DFT results

1. Ti self-diffusion along the (10-11)[1-210] STGB in hcp Ti: RPBE (remark: the same calculation in r2SCAN missed its lab check; not relaxed in its magnetic state) E_vf of Ti 1.33 eV